r2SCAN+rVV10 gives POCl3 in Pnma a G of 6.8 GPa, a tensile modulus of 16.8 GPa, a Poisson's ratio of 0.24, a mass per unit volume of 2.16 g cm⁻³, a bulk modulus (K) of 10.7 GPa and a universal anisotropy index (5G_V/GR + KV/KR − 6) of 0.62. r²SCAN gives Al3Ga2Mg2 in #12 a R at λ = 450 nm of 80 %, a R at λ = 550 nm of 75 %, a R at λ = 633 nm of 71 % and a R at λ = 650 nm of 70 %. r²SCAN gives GaIn8Ag3 in #221 a R at λ = 450 nm of 81 %, a R at λ = 550 nm of 83 %, a R at λ = 633 nm of 83 % and a R at λ = 650 nm of 83 %. r²SCAN gives Y12Ru6Bi in Im-3 a magnetic moment on the ruthenium atom of 0.04 Bohr magnetons. HSE06 predicts that Mn2AuBr8 in C2/m has a computed E_gap of 0.0 eV. r²SCAN predicts that AuNiCa in #74 has a ρλ along the worst axis of 21.7 ×10⁻¹⁶ Ω m². r²SCAN predicts that YPt3P in P4mm has a ħω_p (intraband, unscreened) of 4.11 eV, a lowest unscreened intraband plasma energy over electric-field directions of 3.99 eV, a lowest volume plasmon energy Ep of 15.49 eV, a quasi-static Q_LSPR (−ε1/ε2) at 633 nm of 0.34, a solar absorptance αs (opaque) of 41 % and a visible transmittance T_vis at a film thickness of 10 nm of 27 %. r²SCAN predicts that GaFe2 in #189 has an interband part of Im ε(ω) at a photon energy of 0.5 eV of 59, an interband part of Im ε(ω) at a photon energy of 0.75 eV of 34, an interband part of Im ε(ω) at a photon energy of 1 eV of 29, an interband part of Im ε(ω) at a photon energy of 1.25 eV of 22, an interband part of Im ε(ω) at a photon energy of 1.5 eV of 20 and an interband part of Im ε(ω) at a photon energy of 2 eV of 17.